Computed values

According to PBEsol, hexagonal ordered LiBaP0.5As0.5 in P-6m2 has a hole effective mass m_h* harmonically averaged over directions of 0.214 m_e, a Hill-averaged shear modulus G_H of 29.90 GPa, an isotropic Young's modulus in the Voigt–Reuss–Hill (VRH) scheme of 72.17 GPa, an elastic stiffness coefficient c11 of 84.62 GPa and an elastic stiffness coefficient c12 of 18.46 GPa.